DFT results

* ScHfIrPd(110) surface in F4̄3m, No. 216, 6.9 Å thick film: HSE06 workfunction 4.0 eV
* B19 TiAu martensite(100) surface, 9.2 Å thick film: PBEsol workfunction 4.5 eV
* TiV₂C(010) surface in Cmcm, No. 63, 13.0 Å thick film: r2SCAN workfunction 3.9 eV
* Pt₂Sn(100) surface in I4/mmm, No. 139, 9.8 Å thick film: r2SCAN+SOC workfunction 4.8 eV